Computed values

When Y4N2SeS2 (C2/m, no. 12) is calculated with r²SCAN, the c_V(298 K) is 0.371 J/(g K).
When ScTiSbO6 (P-31c, no. 163) is calculated with r²SCAN, the c_V(298 K) is 0.531 J/(g K).